Relaxed structures from a DFT study of Ge on C's site next to interstitial H in C (Fd-3m)

They can include metastable forms and reference structures, such as a clean host or a free molecule. Learned potentials proposed many of the starting structures, and made any amorphous part.

A periodic cell (C215GeH, net moment 1 μB), relaxed in HSE06:
217
Lattice="0 0 10.6793 0 -10.6793 0 10.6793 0 0" pbc="T T T"
C 0.441 -10.235 0.446
C 7.569 -10.234 0.449
C 9.346 -8.454 0.446
C 0.444 -6.677 0.448
C 7.567 -6.673 0.447
C 2.223 -4.901 0.447
C 5.786 -4.892 0.444
C 9.342 -4.898 0.444
C 0.438 -3.123 0.441
C 4.005 -3.115 0.445
C 7.561 -3.116 0.441
C 2.222 -1.337 0.445
C 5.786 -1.334 0.447
C 9.333 -1.337 0.443
C 4.007 -10.23 0.451
C 2.226 -8.451 0.452
C 5.791 -8.448 0.454
C 4.007 -6.665 0.454
C 3.115 -9.343 1.339
C 6.678 -9.342 1.338
C 10.231 -9.346 1.333
C 1.334 -7.566 1.338
C 4.899 -7.56 1.339
C 8.456 -7.565 1.335
C 3.115 -5.783 1.333
C 6.676 -5.785 1.334
C 10.232 -5.79 1.333
C 1.331 -4.018 1.323
C 4.895 -4.006 1.331
C 8.451 -4.009 1.331
C 3.112 -2.229 1.331
C 6.672 -2.227 1.33
C 10.224 -2.234 1.324
C 1.329 -0.449 1.331
C 4.894 -0.444 1.337
C 8.446 -0.447 1.325
C 2.221 -10.237 2.224
C 5.786 -10.232 2.224
C 9.323 -10.24 2.203
C 0.444 -8.46 2.228
C 7.566 -8.454 2.226
C 4.005 -8.449 2.225
C 2.226 -6.667 2.217
C 5.788 -6.674 2.226
C 9.344 -6.679 2.224
C 0.441 -4.902 2.218
C 4.006 -4.902 2.215
C 7.564 -4.898 2.222
C 2.22 -3.141 2.199
C 5.785 -3.118 2.217
C 9.338 -3.122 2.218
C 0.431 -1.35 2.202
C 4.002 -1.336 2.224
C 7.564 -1.337 2.213
C 1.336 -9.356 3.116
C 4.895 -9.34 3.116
C 8.453 -9.346 3.111
C 6.678 -7.564 3.114
C 10.236 -7.568 3.116
C 3.115 -7.543 3.099
C 1.332 -5.786 3.109
C 4.899 -5.783 3.11
C 8.454 -5.79 3.112
C 3.115 -4.026 3.093
C 6.673 -4.008 3.11
C 10.226 -4.019 3.106
C 1.327 -2.271 3.069
C 4.897 -2.231 3.101
C 8.444 -2.234 3.104
C 10.189 -0.455 3.069
C 3.101 -0.447 3.117
C 6.686 -0.447 3.099
C 0.39 -10.277 3.949
C 4.001 -10.224 4.011
C 7.566 -10.235 4
C 9.348 -8.46 4.003
C 2.233 -8.413 3.984
C 5.791 -8.448 4.007
C 0.442 -6.67 4.001
C 4.012 -6.663 4.001
C 7.568 -6.677 4.003
C 2.224 -4.901 3.997
C 5.789 -4.899 3.999
C 9.339 -4.902 4
C 0.432 -3.14 3.991
C 4.003 -3.15 3.97
C 7.561 -3.123 3.997
C 2.203 -1.396 3.951
C 5.81 -1.333 3.974
C 9.322 -1.35 3.991
C 1.119 -0.686 4.678
C 3.122 -2.279 4.843
C 10.236 -9.356 4.895
C 6.68 -9.341 4.894
C 3.162 -9.214 4.879
C 8.458 -7.566 4.893
C 1.332 -7.544 4.892
C 4.924 -7.53 4.898
C 3.118 -5.78 4.892
C 6.684 -5.781 4.893
C 10.229 -5.786 4.891
C 1.328 -4.017 4.888
C 4.901 -4.016 4.886
C 8.443 -4.018 4.89
C 10.189 -2.271 4.886
C 6.682 -2.23 4.886
C 4.932 -0.457 4.854
C 8.451 -0.449 4.889
H 1.684 -10.512 5.243
C 4.122 -1.462 5.639
C 5.797 -10.23 5.787
C 9.344 -10.237 5.781
C 2.29 -9.831 5.85
C 7.572 -8.451 5.785
C 0.424 -8.413 5.792
C 4.055 -8.386 5.791
C 2.228 -6.66 5.787
C 5.805 -6.655 5.786
C 9.337 -6.667 5.785
C 0.438 -4.901 5.783
C 4.009 -4.894 5.782
C 7.568 -4.901 5.783
C 2.22 -3.133 5.779
C 5.81 -3.14 5.781
C 9.319 -3.141 5.779
C 0.392 -1.396 5.762
C 7.566 -1.337 5.781
C 4.948 -9.291 6.698
C 8.459 -9.343 6.674
C 1.319 -9.214 6.721
C 3.131 -7.526 6.69
C 6.697 -7.545 6.679
C 10.219 -7.543 6.674
C 1.333 -5.78 6.677
C 4.905 -5.773 6.677
C 8.453 -5.783 6.674
C 3.114 -4.01 6.673
C 6.688 -4.014 6.671
C 10.213 -4.026 6.674
C 1.284 -2.279 6.681
C 4.928 -2.259 6.652
C 8.451 -2.229 6.671
Ge 3.13 -0.438 6.689
C 6.682 -0.442 6.674
C 10.237 -0.447 6.66
C 0.452 -10.224 7.56
C 7.572 -10.23 7.566
C 2.232 -8.386 7.614
C 5.824 -8.419 7.571
C 9.345 -8.449 7.565
C 0.442 -6.663 7.571
C 4.016 -6.652 7.575
C 7.575 -6.665 7.567
C 2.223 -4.894 7.568
C 5.791 -4.889 7.566
C 9.335 -4.902 7.565
C 0.411 -3.15 7.562
C 4.001 -3.12 7.56
C 7.565 -3.115 7.564
C 5.794 -1.329 7.564
C 9.344 -1.336 7.561
C 4.155 -10.096 7.714
C 2.08 -1.462 7.681
C 3.139 -9.291 8.508
C 6.693 -9.335 8.464
C 10.236 -9.34 8.454
C 8.459 -7.56 8.458
C 1.339 -7.53 8.484
C 4.907 -7.545 8.466
C 3.118 -5.773 8.464
C 6.679 -5.779 8.457
C 10.23 -5.783 8.458
C 1.327 -4.016 8.46
C 4.896 -4.001 8.455
C 8.451 -4.006 8.454
C 3.093 -2.259 8.487
C 6.676 -2.223 8.453
C 10.222 -2.231 8.456
C 1.294 -0.457 8.491
C 4.946 -0.419 8.505
C 8.457 -0.444 8.453
C 9.344 -10.232 9.345
C 0.448 -8.448 9.35
C 9.346 -6.674 9.347
C 0.44 -4.899 9.349
C 4.007 -4.889 9.35
C 7.564 -4.892 9.345
C 5.784 -3.11 9.343
C 9.337 -3.118 9.344
C 7.567 -1.334 9.345
C 2.228 -10.23 9.356
C 5.822 -10.23 9.381
C 4.012 -8.419 9.383
C 7.574 -8.448 9.35
C 2.226 -6.655 9.364
C 5.792 -6.665 9.351
C 2.222 -3.14 9.369
C 0.415 -1.333 9.369
C 4.004 -1.329 9.353
C 1.335 -9.341 10.24
C 8.458 -9.342 10.237
C 6.679 -7.56 10.238
C 10.234 -7.564 10.237
C 1.334 -5.781 10.243
C 4.898 -5.779 10.238
C 8.454 -5.785 10.235
C 3.112 -4.014 10.247
C 6.673 -4.003 10.233
C 10.23 -4.008 10.232
C 1.327 -2.23 10.241
C 4.894 -2.223 10.235
C 8.45 -2.227 10.232
C 3.115 -0.442 10.241
C 6.691 -0.44 10.25
C 10.219 -0.447 10.245
C 4.905 -9.335 10.252
C 3.12 -7.545 10.256

A periodic cell (C215GeH, charge +1), relaxed in HSE06:
217
Lattice="0 0 10.6793 0 -10.6793 0 10.6793 0 0" pbc="T T T"
C 0.419 -10.212 0.44
C 3.988 -10.19 0.409
C 7.576 -10.219 0.444
C 9.34 -8.452 0.444
C 2.214 -8.443 0.439
C 5.784 -8.45 0.442
C 0.427 -6.686 0.442
C 4.004 -6.678 0.445
C 7.579 -6.69 0.447
C 2.181 -4.935 0.429
C 9.345 -4.897 0.445
C 0.434 -3.112 0.442
Ge 4.007 -3.117 0.443
C 7.572 -3.116 0.448
C 2.151 -1.279 0.423
C 5.812 -1.292 0.427
C 9.341 -1.331 0.444
C 5.828 -4.935 0.465
C 3.102 -9.321 1.326
C 6.676 -9.34 1.334
C 10.222 -9.334 1.333
C 1.326 -7.561 1.333
C 4.896 -7.566 1.336
C 8.46 -7.571 1.336
C 3.115 -5.794 1.335
C 6.707 -5.817 1.339
C 10.232 -5.788 1.336
C 1.323 -4.001 1.332
C 8.463 -4.01 1.34
C 6.691 -2.229 1.348
C 10.228 -2.222 1.336
C 1.288 -0.406 1.324
C 4.871 -0.379 1.291
C 8.456 -0.44 1.336
C 2.937 -2.07 1.423
C 5.032 -4.137 1.483
C 3.818 -1.127 2.12
C 2.194 -10.198 2.216
C 5.775 -10.225 2.225
C 9.34 -10.23 2.227
C 7.566 -8.457 2.228
C 0.437 -8.448 2.225
C 4.001 -8.448 2.225
C 2.223 -6.675 2.226
C 5.792 -6.689 2.233
C 9.35 -6.681 2.228
C 0.443 -4.894 2.227
C 7.595 -4.919 2.235
C 9.347 -3.116 2.229
C 0.427 -1.325 2.228
C 7.572 -1.336 2.229
C 4.025 -4.94 2.271
C 5.885 -3.192 2.293
C 2.179 -3.087 2.264
H 4.676 -1.873 2.343
C 1.321 -9.33 3.118
C 4.892 -9.337 3.118
C 8.452 -9.346 3.116
C 3.113 -7.565 3.119
C 6.679 -7.572 3.12
C 10.235 -7.564 3.116
C 1.336 -5.783 3.115
C 4.899 -5.82 3.149
C 8.471 -5.799 3.122
C 3.122 -4.004 3.122
C 10.234 -4.006 3.12
C 1.302 -2.221 3.144
C 8.463 -2.228 3.123
C 6.674 -0.452 3.113
C 10.227 -0.44 3.118
C 6.745 -4.047 3.164
C 3.088 -0.39 3.151
C 5.047 -2.376 3.281
C 0.44 -10.231 4.006
C 4.006 -10.217 4.018
C 7.563 -10.236 4.006
C 2.222 -8.451 4.006
C 5.787 -8.456 4.009
C 9.344 -8.456 4.006
C 0.447 -6.675 4.005
C 4.008 -6.692 4.022
C 7.572 -6.684 4.01
C 2.225 -4.894 4.008
C 5.803 -4.92 4.029
C 9.353 -4.902 4.011
C 0.431 -3.112 4.021
C 4.012 -3.142 4.039
C 7.599 -3.128 4.032
C 2.215 -1.331 4.016
C 5.817 -1.344 4.041
C 9.345 -1.333 4.01
C 3.114 -9.338 4.901
C 6.675 -9.347 4.895
C 10.233 -9.344 4.896
C 1.334 -7.564 4.894
C 4.896 -7.573 4.903
C 8.458 -7.569 4.898
C 3.116 -5.79 4.899
C 6.685 -5.8 4.909
C 10.239 -5.788 4.897
C 1.333 -4.004 4.898
C 4.909 -4.032 4.924
C 8.473 -4.012 4.91
C 3.118 -2.221 4.902
C 6.706 -2.237 4.925
C 10.23 -2.225 4.903
C 1.33 -0.44 4.9
C 4.895 -0.447 4.902
C 8.456 -0.445 4.896
C 2.222 -10.231 5.785
C 5.788 -10.233 5.784
C 9.344 -10.233 5.784
C 0.443 -8.454 5.784
C 4.005 -8.455 5.785
C 7.566 -8.457 5.786
C 2.223 -6.677 5.783
C 5.789 -6.683 5.792
C 9.346 -6.678 5.786
C 0.445 -4.898 5.784
C 4.007 -4.907 5.795
C 7.573 -4.902 5.793
C 2.224 -3.116 5.785
C 5.796 -3.123 5.801
C 9.351 -3.117 5.79
C 0.442 -1.333 5.786
C 4.006 -1.334 5.789
C 7.579 -1.335 5.795
C 1.332 -9.343 6.672
C 4.895 -9.338 6.667
C 8.455 -9.344 6.674
C 3.114 -7.57 6.667
C 6.677 -7.568 6.678
C 10.234 -7.566 6.674
C 1.332 -5.788 6.669
C 4.897 -5.794 6.678
C 8.457 -5.789 6.679
C 3.114 -4.008 6.673
C 6.684 -4.011 6.682
C 10.232 -4.006 6.671
C 1.332 -2.224 6.671
C 4.899 -2.225 6.676
C 8.467 -2.227 6.675
C 3.114 -0.44 6.671
C 6.68 -0.443 6.672
C 10.233 -0.443 6.674
C 4.006 -10.218 7.547
C 0.441 -10.232 7.561
C 7.566 -10.232 7.563
C 2.221 -8.453 7.558
C 5.787 -8.453 7.562
C 9.343 -8.454 7.563
C 0.442 -6.676 7.562
C 4.003 -6.689 7.551
C 7.566 -6.676 7.567
C 2.218 -4.901 7.553
C 5.788 -4.899 7.567
C 9.345 -4.898 7.564
C 0.431 -3.117 7.55
C 4.005 -3.115 7.56
C 7.583 -3.114 7.556
C 2.222 -1.332 7.559
C 5.792 -1.329 7.554
C 9.346 -1.333 7.564
C 3.111 -9.335 8.443
C 1.329 -7.567 8.449
C 4.894 -7.564 8.448
C 3.113 -5.812 8.425
C 1.305 -4.006 8.425
C 4.894 -4.005 8.447
C 3.113 -2.224 8.442
C 6.704 -2.224 8.428
C 10.228 -2.223 8.449
C 1.329 -0.441 8.448
C 4.894 -0.413 8.422
C 6.678 -9.339 8.45
C 10.232 -9.343 8.451
C 8.454 -7.565 8.454
C 6.676 -5.786 8.458
C 10.229 -5.788 8.452
C 8.459 -4.006 8.454
C 8.457 -0.441 8.452
C 2.215 -10.222 9.331
C 5.788 -10.219 9.335
C 9.341 -10.23 9.341
C 0.438 -8.452 9.339
C 7.566 -8.452 9.342
C 4.001 -8.444 9.333
C 2.216 -6.683 9.336
C 5.786 -6.676 9.345
C 9.342 -6.676 9.343
C 0.432 -4.9 9.338
C 3.987 -4.934 9.305
C 7.568 -4.896 9.346
C 2.181 -3.13 9.301
C 5.825 -3.097 9.305
C 9.343 -3.114 9.343
C 0.432 -1.33 9.334
C 4.017 -1.289 9.298
C 7.574 -1.329 9.341
C 2.979 -4.136 10.105
C 5.022 -2.089 10.1
C 1.325 -9.335 10.228
C 4.893 -9.323 10.216
C 8.458 -9.337 10.234
C 3.11 -7.561 10.228
C 6.678 -7.566 10.234
C 10.225 -7.569 10.233
C 1.303 -5.812 10.233
C 4.894 -5.793 10.237
C 8.457 -5.788 10.235
C 6.685 -4.004 10.238
C 10.229 -4.006 10.232
C 1.31 -2.222 10.219
C 8.457 -2.222 10.234
C 3.103 -0.421 10.214
C 6.7 -0.413 10.236
C 10.225 -0.438 10.23

A periodic cell (C215GeH, charge +1), relaxed in HSE06:
217
Lattice="0 0 10.6793 0 -10.6793 0 10.6793 0 0" pbc="T T T"
C 0.442 -10.239 0.449
C 4.01 -10.236 0.448
C 7.57 -10.238 0.449
C 2.227 -8.454 0.449
C 5.792 -8.453 0.449
C 9.346 -8.457 0.447
C 0.445 -6.679 0.447
C 7.568 -6.677 0.446
C 2.226 -4.903 0.449
C 5.788 -4.898 0.443
C 9.344 -4.901 0.446
C 0.441 -3.125 0.449
C 4.006 -3.122 0.445
C 7.565 -3.121 0.443
C 2.224 -1.343 0.448
C 5.789 -1.339 0.445
C 4.008 -6.67 0.45
C 9.337 -1.341 0.45
C 3.12 -9.346 1.332
C 6.681 -9.346 1.334
C 10.233 -9.349 1.334
C 1.336 -7.566 1.334
C 4.902 -7.564 1.333
C 8.457 -7.568 1.336
C 3.118 -5.786 1.331
C 6.678 -5.788 1.334
C 10.235 -5.79 1.336
C 1.334 -4.014 1.334
C 4.899 -4.011 1.33
C 8.455 -4.011 1.334
C 3.116 -2.233 1.332
C 6.678 -2.232 1.33
C 10.231 -2.235 1.333
C 1.334 -0.453 1.332
C 8.453 -0.451 1.331
C 4.9 -0.449 1.332
C 2.229 -10.242 2.216
C 5.794 -10.238 2.217
C 9.335 -10.24 2.214
C 0.444 -8.457 2.222
C 4.013 -8.453 2.216
C 7.568 -8.457 2.225
C 2.228 -6.668 2.214
C 5.79 -6.678 2.223
C 9.347 -6.679 2.225
C 0.445 -4.901 2.225
C 4.008 -4.905 2.215
C 7.568 -4.901 2.223
C 2.226 -3.127 2.217
C 5.791 -3.124 2.216
C 9.345 -3.123 2.223
C 0.441 -1.346 2.216
C 4.011 -1.344 2.218
C 7.572 -1.341 2.215
C 1.34 -9.352 3.094
C 4.908 -9.344 3.103
C 8.456 -9.349 3.112
C 6.68 -7.567 3.113
C 10.237 -7.57 3.116
C 3.126 -7.543 3.088
C 1.336 -5.789 3.112
C 4.902 -5.787 3.109
C 8.457 -5.79 3.114
C 3.119 -4.026 3.097
C 6.679 -4.012 3.111
C 10.234 -4.013 3.113
C 1.332 -2.241 3.103
C 4.905 -2.238 3.099
C 8.454 -2.235 3.109
C 3.119 -0.452 3.105
C 6.693 -0.452 3.097
C 10.21 -0.459 3.088
C 0.403 -10.271 3.961
C 4.027 -10.244 3.984
C 7.57 -10.239 4
C 5.793 -8.456 4.002
C 9.343 -8.457 4.003
C 2.258 -8.415 3.961
C 0.444 -6.676 4.003
C 4.013 -6.67 3.999
C 7.568 -6.679 4.003
C 2.227 -4.903 4
C 5.792 -4.903 3.999
C 9.346 -4.901 4.003
C 4.01 -3.154 3.971
C 0.444 -3.126 4.002
C 7.57 -3.125 3.999
C 2.232 -1.36 3.984
C 5.821 -1.343 3.971
C 9.337 -1.346 3.999
C 3.17 -9.295 4.84
C 3.134 -2.28 4.845
C 1.282 -0.503 4.84
C 4.947 -0.467 4.845
C 10.215 -9.352 4.898
C 6.683 -9.346 4.892
C 4.908 -7.558 4.89
C 8.456 -7.566 4.894
C 1.34 -7.548 4.898
C 3.12 -5.787 4.892
C 6.681 -5.789 4.892
C 10.233 -5.789 4.894
C 1.334 -4.016 4.892
C 4.903 -4.022 4.886
C 8.456 -4.014 4.892
C 6.689 -2.236 4.886
C 10.225 -2.241 4.89
C 8.454 -0.453 4.892
H 1.449 -9.462 5.008
C 2.065 -10.077 5.623
C 4.129 -1.462 5.633
C 5.801 -10.238 5.783
C 9.337 -10.242 5.787
C 7.57 -8.454 5.785
C 0.402 -8.415 5.817
C 4.027 -8.439 5.79
C 2.229 -6.67 5.787
C 5.794 -6.672 5.784
C 9.335 -6.668 5.786
C 0.442 -4.903 5.785
C 4.01 -4.902 5.782
C 7.57 -4.903 5.784
C 2.225 -3.134 5.783
C 5.811 -3.144 5.78
C 9.339 -3.127 5.784
C 0.426 -1.36 5.79
C 7.569 -1.343 5.782
C 1.282 -9.294 6.728
C 4.947 -9.299 6.692
C 8.454 -9.346 6.678
C 3.119 -7.559 6.677
C 6.693 -7.551 6.677
C 10.209 -7.542 6.684
C 1.334 -5.787 6.678
C 4.9 -5.787 6.674
C 8.453 -5.785 6.676
C 3.115 -4.016 6.674
C 6.687 -4.02 6.672
C 10.218 -4.026 6.677
C 1.287 -2.28 6.692
C 4.93 -2.263 6.655
C 8.454 -2.233 6.674
Ge 3.122 -0.455 6.68
C 10.226 -0.452 6.677
C 6.683 -0.448 6.674
C 0.426 -10.244 7.585
C 7.569 -10.236 7.568
C 9.337 -8.453 7.571
C 2.232 -8.439 7.585
C 5.821 -8.425 7.568
C 0.441 -6.67 7.571
C 4.011 -6.672 7.569
C 7.572 -6.669 7.566
C 2.224 -4.902 7.568
C 5.789 -4.899 7.564
C 9.337 -4.905 7.566
C 0.413 -3.154 7.568
C 4.002 -3.126 7.56
C 7.566 -3.122 7.564
C 5.793 -1.335 7.56
C 9.339 -1.344 7.569
C 4.129 -10.087 7.687
C 2.075 -1.462 7.687
C 3.134 -9.299 8.505
C 6.689 -9.34 8.461
C 10.225 -9.344 8.466
C 1.332 -7.558 8.466
C 4.905 -7.553 8.463
C 8.454 -7.564 8.46
C 3.116 -5.787 8.458
C 6.678 -5.785 8.457
C 10.231 -5.787 8.46
C 1.328 -4.022 8.461
C 4.896 -4.009 8.454
C 8.452 -4.011 8.457
C 3.097 -2.263 8.488
C 6.676 -2.229 8.454
C 10.22 -2.238 8.463
C 1.287 -0.467 8.505
C 4.93 -0.43 8.488
C 8.454 -0.449 8.458
C 5.791 -6.671 9.349
C 9.345 -6.678 9.348
C 4.006 -4.899 9.347
C 7.565 -4.897 9.346
C 5.784 -3.117 9.342
C 9.338 -3.124 9.349
C 7.566 -1.339 9.347
C 2.225 -10.238 9.36
C 5.811 -10.234 9.369
C 9.339 -10.238 9.353
C 0.444 -8.456 9.351
C 7.57 -8.453 9.35
C 4.01 -8.425 9.379
C 2.226 -6.672 9.353
C 0.441 -4.903 9.35
C 2.222 -3.144 9.369
C 0.413 -1.343 9.379
C 4.002 -1.335 9.351
C 1.334 -9.346 10.241
C 4.903 -9.34 10.247
C 8.456 -9.346 10.239
C 6.679 -7.565 10.237
C 10.234 -7.567 10.238
C 1.334 -5.789 10.239
C 4.899 -5.785 10.236
C 8.455 -5.788 10.236
C 3.113 -4.02 10.245
C 6.675 -4.008 10.233
C 10.232 -4.012 10.237
C 1.328 -2.236 10.247
C 4.896 -2.229 10.234
C 8.452 -2.232 10.236
C 3.115 -0.448 10.241
C 6.687 -0.446 10.245
C 3.119 -7.551 10.251
C 10.218 -0.452 10.251

A periodic cell (C215GeH, net moment 1 μB), relaxed in HSE06:
217
Lattice="0 0 10.6793 0 -10.6793 0 10.6793 0 0" pbc="T T T"
C 0.414 -10.208 0.436
C 3.993 -10.183 0.4
C 7.574 -10.221 0.442
C 5.784 -8.451 0.439
C 9.339 -8.452 0.441
C 2.214 -8.439 0.434
C 0.429 -6.683 0.439
C 4.005 -6.677 0.442
C 7.58 -6.691 0.446
C 2.187 -4.93 0.427
C 9.348 -4.897 0.443
C 0.436 -3.11 0.438
C 7.571 -3.116 0.449
C 2.135 -1.279 0.411
C 5.808 -1.292 0.431
C 9.341 -1.331 0.442
C 5.829 -4.935 0.467
Ge 4.01 -3.1 0.469
C 3.098 -9.315 1.321
C 6.673 -9.345 1.333
C 10.218 -9.331 1.33
C 1.326 -7.557 1.33
C 4.897 -7.566 1.333
C 8.46 -7.572 1.333
C 3.119 -5.792 1.334
C 6.71 -5.819 1.338
C 10.234 -5.786 1.333
C 1.329 -3.997 1.331
C 8.465 -4.012 1.339
C 10.229 -2.221 1.333
C 1.28 -0.399 1.318
C 4.856 -0.38 1.285
C 8.454 -0.443 1.334
C 6.685 -2.233 1.351
C 2.924 -2.047 1.403
C 5.039 -4.137 1.485
C 3.774 -1.07 2.063
C 2.173 -10.175 2.219
C 5.769 -10.235 2.221
C 9.339 -10.231 2.223
C 7.565 -8.46 2.225
C 0.43 -8.439 2.222
C 4.001 -8.448 2.22
C 2.225 -6.673 2.223
C 5.794 -6.691 2.231
C 9.351 -6.681 2.226
C 0.447 -4.892 2.224
C 7.604 -4.926 2.236
C 9.349 -3.117 2.226
C 0.427 -1.322 2.224
C 7.57 -1.34 2.228
C 4.031 -4.939 2.27
C 5.891 -3.197 2.303
C 2.189 -3.077 2.257
H 4.451 -1.8 2.646
C 1.307 -9.315 3.11
C 4.891 -9.341 3.112
C 8.452 -9.349 3.114
C 3.114 -7.565 3.116
C 6.681 -7.575 3.118
C 10.233 -7.561 3.113
C 1.34 -5.781 3.112
C 4.903 -5.823 3.149
C 8.476 -5.803 3.12
C 3.135 -4.001 3.125
C 10.238 -4.006 3.118
C 1.307 -2.217 3.138
C 8.465 -2.23 3.122
C 6.671 -0.463 3.114
C 3.059 -0.357 3.114
C 10.227 -0.439 3.115
C 6.757 -4.056 3.156
C 5.106 -2.439 3.312
C 0.439 -10.228 4.001
C 3.999 -10.222 4.002
C 7.562 -10.242 4.002
C 5.787 -8.461 4.004
C 9.345 -8.457 4.003
C 2.22 -8.449 4.002
C 0.449 -6.674 4.003
C 4.01 -6.693 4.02
C 7.575 -6.687 4.009
C 2.232 -4.893 4.005
C 5.809 -4.927 4.03
C 9.358 -4.903 4.009
C 0.437 -3.111 4.016
C 7.606 -3.133 4.032
C 5.836 -1.372 4.05
C 2.223 -1.324 3.999
C 9.347 -1.335 4.007
C 4.044 -3.168 4.056
C 6.676 -9.351 4.891
C 3.115 -9.34 4.894
C 10.233 -9.344 4.893
C 1.336 -7.563 4.892
C 4.898 -7.576 4.9
C 8.459 -7.572 4.896
C 3.12 -5.792 4.899
C 6.689 -5.805 4.908
C 10.243 -5.788 4.894
C 4.91 -4.051 4.938
C 1.339 -4.004 4.894
C 8.479 -4.014 4.909
C 3.133 -2.226 4.889
C 6.721 -2.236 4.935
C 10.234 -2.226 4.9
C 4.898 -0.46 4.887
C 1.334 -0.441 4.892
C 8.458 -0.448 4.895
C 2.225 -10.233 5.779
C 5.787 -10.24 5.776
C 9.346 -10.234 5.782
C 0.445 -8.454 5.78
C 4.006 -8.458 5.78
C 7.567 -8.461 5.783
C 2.225 -6.678 5.78
C 5.792 -6.688 5.791
C 9.349 -6.679 5.784
C 0.45 -4.897 5.782
C 4.013 -4.919 5.804
C 7.577 -4.905 5.792
C 2.232 -3.115 5.778
C 5.802 -3.13 5.804
C 9.356 -3.118 5.789
C 0.447 -1.333 5.781
C 4.011 -1.338 5.781
C 7.589 -1.34 5.801
C 1.334 -9.344 6.668
C 4.896 -9.342 6.662
C 8.456 -9.347 6.671
C 3.116 -7.571 6.664
C 6.679 -7.571 6.675
C 10.236 -7.566 6.671
C 1.336 -5.788 6.667
C 4.9 -5.801 6.682
C 8.46 -5.791 6.677
C 3.119 -4.01 6.671
C 6.689 -4.014 6.683
C 10.236 -4.007 6.669
C 1.337 -2.224 6.666
C 4.903 -2.228 6.673
C 8.474 -2.228 6.677
C 3.117 -0.443 6.665
C 6.683 -0.446 6.669
C 10.236 -0.444 6.67
C 4.007 -10.22 7.543
C 0.436 -3.117 7.547
C 0.443 -10.232 7.556
C 7.567 -10.234 7.561
C 2.222 -8.453 7.554
C 5.788 -8.456 7.559
C 9.344 -8.455 7.56
C 0.445 -6.675 7.559
C 4.005 -6.692 7.551
C 7.568 -6.678 7.565
C 2.222 -4.9 7.551
C 5.791 -4.902 7.568
C 9.348 -4.898 7.563
C 4.008 -3.116 7.558
C 7.587 -3.116 7.556
C 2.225 -1.333 7.554
C 5.794 -1.331 7.552
C 9.349 -1.334 7.562
C 3.112 -9.335 8.438
C 6.678 -9.341 8.448
C 10.232 -9.343 8.448
C 1.331 -7.566 8.445
C 4.895 -7.565 8.445
C 3.116 -5.811 8.425
C 10.232 -5.788 8.45
C 1.31 -4.004 8.424
C 4.897 -4.005 8.447
C 3.115 -2.224 8.44
C 6.706 -2.226 8.427
C 10.23 -2.223 8.445
C 1.33 -0.441 8.442
C 4.895 -0.415 8.42
C 8.458 -0.442 8.449
C 8.455 -7.566 8.452
C 6.678 -5.787 8.458
C 8.461 -4.007 8.454
C 2.216 -10.221 9.325
C 5.787 -10.219 9.333
C 9.34 -10.23 9.337
C 0.439 -8.451 9.336
C 7.566 -8.454 9.34
C 4.003 -8.442 9.327
C 2.218 -6.68 9.334
C 5.787 -6.677 9.343
C 9.343 -6.676 9.34
C 0.435 -4.898 9.336
C 3.99 -4.931 9.307
C 7.57 -4.897 9.346
C 2.185 -3.127 9.301
C 5.826 -3.097 9.305
C 9.345 -3.115 9.342
C 0.43 -1.331 9.327
C 4.018 -1.291 9.296
C 7.574 -1.329 9.34
C 2.99 -4.127 10.11
C 5.022 -2.091 10.099
C 1.324 -9.333 10.224
C 4.891 -9.319 10.208
C 8.456 -9.338 10.231
C 3.111 -7.559 10.224
C 6.679 -7.567 10.232
C 10.226 -7.568 10.23
C 1.307 -5.809 10.231
C 4.896 -5.792 10.236
C 8.459 -5.789 10.234
C 6.686 -4.004 10.238
C 10.231 -4.006 10.23
C 1.303 -2.217 10.21
C 8.457 -2.223 10.233
C 3.1 -0.419 10.208
C 6.698 -0.416 10.236
C 10.222 -0.437 10.225
